DFT results

1. solid Ba(C11H21N2)2 (C11H21N2 has SMILES CC(=CC(C)=NC(C)C)[N-]C(C)C), molecular crystal, space group C2/c, 2 formula units per primitive cell, hypothetical packing copied from the Sr analogue: r2SCAN+rVV10//rev-vdW-DF2 (remark: the same calculation in rev-vdW-DF2 missed its lab check on differences between like compounds) static energy of sublimation ΔE_sub, phonons and molecular vibrations excluded 154.1 kJ mol⁻¹, ΔH_subl at 298 K (est., static energy less 2RT) 149.2 kJ mol⁻¹